zinc blende GaAs, substitutional beryllium on the gallium site paired with a gallium-on-arsenic antisite defect, charge -1, atom: Be with 3 As at 2.21 Å, part of the defect | PBEsol ΔSCF on r2SCAN geometries (remark: such values missed their lab check, which had only other elements; one k-point can split like atoms by about 0.3 eV; less sure, as charge may have moved towards the hole) | core-level Be 1s binding-energy shift (relative to Be on Ga's site at charge -1): 0.40 eV